DFT results

formula	space group	case	functional	density of states within about 0.2 eV of the Fermi level [states/eV per atom]	mean Fermi velocity [10⁵ m/s]	spin polarisation near the Fermi level [%]	largest spin moment on one atom [μB]	magnetocrystalline anisotropy (positive for an easy axis) [meV/atom]	magnetocrystalline anisotropy per volume (positive for an easy axis) [MJ/m³]
CoNiCu	P3m1, trigonal	at 8 GPa	PBEsol	1.013	3.096	-65.84	1.522	0.033	0.507